Within RPBE//rev-vdW-DF2, the reaction Rh(acac)(cod)* → Rh(CH3C(O)CHC(CH2)O)(cod)* + H* on Rh(111) precovered with 11.4 Al per nm² (1.57 nm² cell, acac: acetylacetonate, cod: 1,5-cyclooctadiene) (remark: the layer has a lower arrangement that the search missed; the surface itself rearranges; the search may have missed a lower arrangement of the layer; it binds differently on the clean surface) is found to have an E_TS(covered) − E_TS(clean), both relative to the gas phase of -1.41 eV.

Within r2SCAN+rVV10//rev-vdW-DF2, the surface reaction MoBr4* + H* ⟶ MoBr3* + HBr* over Si-terminated Mo3Si(110) with 14.8 nm⁻² of preadsorbed H (1.35 nm² cell) (remark: the same calculation in rev-vdW-DF2 missed its lab check on clean surfaces' barriers; the barrier may be too high, as the path starts above the reactants' lowest state; the layer rearranges into a higher form than its reference, and a lower one may exist; the clean surface's value is doubtful) is found to have an E_TS(covered) − E_TS(clean), both relative to the gas phase of 0.93 eV.

Within r2SCAN+rVV10//rev-vdW-DF2, bond cleavage in SiCl4* forming SiCl3* + Cl* on Si-terminated tetragonal WSi2(112) after preadsorption of 8.0 Cl atoms nm⁻² (1.24 nm² cell) (remark: the same calculation in rev-vdW-DF2 missed its lab check on clean surfaces' barriers; the layer has a lower arrangement that the search missed; the barrier may be too high, as the path starts above the reactants' lowest state; the surface itself rearranges; the layer rearranges into a higher form than its reference, and a lower one may exist; may include a further rebuilding of the surface; the clean surface's value is doubtful; it binds differently on the clean surface) is found to have an E_TS(covered) − E_TS(clean), both relative to the gas phase of 2.73 eV.

the reaction NiCp(NO)* → Ni(Cp)* + NO* on Ni/Si-terminated NiSi(111) precovered with 1.9 (Cp) per nm² (1.54 nm² cell) was studied in r2SCAN+rVV10//rev-vdW-DF2 (remark: the same calculation in rev-vdW-DF2 missed its lab check on clean surfaces' barriers; the clean surface's cell may differ in width), where its E_TS(covered) − E_TS(clean), both relative to the gas phase equals 0.20 eV.

Within rev-vdW-DF2, the reaction Sc(acac)3* → Sc(CH3C(O)CHC(CH2)O)(acac)2* + H* on Al/Sc-terminated Al3Sc(111) precovered with 3.4 C2H5 per nm² (2.03 nm² cell, acac: acetylacetonate) (remark: this method missed its lab check on clean surfaces' barriers) is found to have an E_TS(covered) − E_TS(clean), both relative to the gas phase of 1.86 eV.

Within rev-vdW-DF2, the reaction N2H4* → NH2NH* + H* on Ir(211) precovered with 1.6 hfac per nm² (1.82 nm² cell, hfac: hexafluoroacetylacetonate) (remark: this method missed its lab check on clean surfaces' barriers; the clean surface's cell may differ in width) is found to have an E_TS(covered) − E_TS(clean), both relative to the gas phase of -0.34 eV.

the reaction Co(iPr-dad)2* → Co(CH3CH(CH3)NCHCNCH(CH3)CH3)(iPr-dad)* + H* on Si-terminated CoSi2(111) precovered with 16.1 Si per nm² (1.49 nm² cell, iPr-dad: 1,4-diisopropyl-1,4-diazabutadiene) was studied in rev-vdW-DF2 (remark: this method missed its lab check on clean surfaces' barriers; the barrier may be too high, as the path starts above the reactants' lowest state; it binds differently on the clean surface), where its E_TS(covered) − E_TS(clean), both relative to the gas phase equals 0.12 eV.

the reaction SiHCl3* → SiHCl2* + Cl* on Si-terminated PtSi(011) (axes b < a < c) precovered with 3.8 PF3 per nm² (1.58 nm² cell) was studied in rev-vdW-DF2 (remark: this method missed its lab check on clean surfaces' barriers; the layer has a lower arrangement that the search missed; the barrier may be too high, as the path starts above the reactants' lowest state; the layer rearranges into a higher form than its reference, and a lower one may exist; the saddle is mainly another motion than the bond's breaking; the clean surface's value is doubtful), where its E_TS(covered) − E_TS(clean), both relative to the gas phase equals 0.26 eV.

Within rev-vdW-DF2, bond scission in Ni(CH2CHCH2)2* to give Ni(CH2CHCH2)* and CH2CHCH2* on Si-terminated NiSi2(111) with a pre-existing Cl adlayer of 7.8 atoms per nm² (1.15 nm² cell) (remark: this method missed its lab check on clean surfaces' barriers; the surface itself rearranges; the layer rearranges into a higher form than its reference, and a lower one may exist; it binds differently on the clean surface) is found to have an E_TS(covered) − E_TS(clean), both relative to the gas phase of 3.18 eV.

the reaction MoCp(CO)2(NO)* → MoCp(CO)(NO)* + CO* on Mo(321) precovered with 10.8 NH per nm² (1.67 nm² cell) was studied in optB88-vdW//rev-vdW-DF2 (remark: the same calculation in rev-vdW-DF2 missed its lab check on clean surfaces' barriers; the saddle has no imaginary mode on a rigid slab; an earlier saddle may be higher; it binds differently on the clean surface), where its E_TS(covered) − E_TS(clean), both relative to the gas phase equals 4.01 eV.

Within optB88-vdW//rev-vdW-DF2, the reaction N2H4* → 2 NH2* on Ru(10-15) precovered with 0.6 cymene per nm² (1.69 nm² cell, cymene: p-cymene) (remark: the same calculation in rev-vdW-DF2 missed its lab check on clean surfaces' barriers; the search may have missed a lower arrangement of the layer; the clean surface's cell may differ in width) is found to have an E_TS(covered) − E_TS(clean), both relative to the gas phase of 0.27 eV.

the elementary step SiHCl3* → SiHCl2* + Cl* on the Rh-precovered (20.2 per nm²) Si-terminated RhSi(011) surface of MnP type, axes b < a < c (1.58 nm² cell) was studied in RPBE//rev-vdW-DF2 (remark: the clean surface's value is doubtful; the saddle is mainly another motion than the bond's breaking), where its E_TS(covered) − E_TS(clean), both relative to the gas phase equals 0.08 eV.